Relaxed structures from a DFT study of a free-standing (001) film of 5 cation layers cut from polar orthorhombic (Pca21) HfO2; polar axis c, bare, faces named by its polarization as cut

They can include metastable forms, forms that only their symmetry keeps from distorting, and reference structures, such as a clean host or a free molecule. Many lattices were held, and may come from another functional. Learned potentials proposed many of the starting structures, and made any amorphous part.

A film (10 Hf and 20 O atoms), relaxed in r2SCAN+rVV10:
30
Lattice="5.0147 0 0 0 5.2247 0 0 0 26.3" pbc="T T F"
O 4.579 1.567 7.029
O 0.422 4.181 7.017
Hf 0.919 0.577 8.038
Hf 4.085 3.192 8.041
O 2.43 1.888 8.847
O 2.563 4.487 8.865
O 5.007 2.053 9.501
O 5.005 4.656 9.479
Hf 3.527 0.672 10.297
Hf 1.472 3.294 10.312
O 2.79 2.276 11.407
O 2.164 4.933 11.392
O 4.645 0.689 12.015
O 0.293 3.384 12.054
Hf 3.968 2.359 13.095
Hf 1.114 4.966 13.144
O 2.433 3.502 13.813
O 0.229 1.241 14.326
O 2.689 1.011 14.48
O 0.047 3.89 14.704
Hf 1.553 2.515 15.462
Hf 4.036 0.145 15.801
O 2.748 3.87 16.399
O 0.102 1.672 16.738
O 2.603 1.412 17.237
O 4.999 4.403 17.492
Hf 3.721 2.976 18.158
Hf 1.162 0.497 18.37
O 2.443 4.247 19.048
O 4.945 1.764 19.283

A film (10 Hf and 20 O atoms), relaxed in r2SCAN+rVV10:
30
Lattice="5.0147 0 0 0 5.2247 0 0 0 26.4" pbc="T T F"
O 4.783 1.57 7.023
O 0.592 4.182 7.034
Hf 1.105 0.574 8.047
Hf 4.275 3.176 8.056
O 2.63 1.877 8.837
O 2.752 4.497 8.852
O 0.218 2.021 9.492
O 0.167 4.634 9.511
Hf 3.7 0.667 10.281
Hf 1.665 3.304 10.318
O 3.24 2.487 11.241
O 2.268 5.03 11.379
O 4.805 0.652 12.043
O 0.814 3.165 12.185
Hf 4.112 2.312 13.036
Hf 1.171 4.979 13.186
O 2.67 1.064 13.773
O 4.592 3.902 14.261
O 0.095 1.265 14.647
O 2.039 4.06 14.92
Hf 3.521 0.164 15.526
Hf 0.795 2.805 15.907
O 2.334 1.546 16.414
O 4.37 3.983 16.808
O 4.678 1.303 17.369
O 1.741 3.715 17.637
Hf 3.143 2.404 18.266
Hf 0.477 4.977 18.462
O 1.972 1.034 19.116
O 4.291 3.69 19.377

A film (10 Hf and 20 O atoms), relaxed in r2SCAN+rVV10:
30
Lattice="5.0147 0 0 0 5.2247 0 0 0 26.6" pbc="T T F"
O 1.962 0.942 6.996
O 4.666 3.508 7.268
Hf 3.163 2.23 7.907
Hf 0.82 4.884 8.112
O 4.421 0.96 8.707
O 2.359 3.778 9.025
O 2.048 1.245 9.571
O 0.03 4.065 9.976
Hf 3.498 0.084 10.474
Hf 1.243 2.686 10.84
O 4.712 1.405 11.384
O 2.82 3.783 11.747
O 2.244 1.203 12.148
O 0.4 3.58 12.611
Hf 3.904 2.275 13.147
Hf 1.799 4.823 13.388
O 3.695 0.338 13.993
O 2.56 3.159 14.365
O 0.062 2.179 14.906
O 1.205 5.039 15.293
Hf 4.276 0.546 15.908
Hf 1.388 3.087 16.101
O 2.87 1.771 16.697
O 4.726 4.098 17.003
O 0.257 1.559 17.621
O 2.259 4.028 17.851
Hf 3.746 2.781 18.472
Hf 1.133 0.113 18.752
O 2.565 1.383 19.401
O 4.883 4.045 19.604
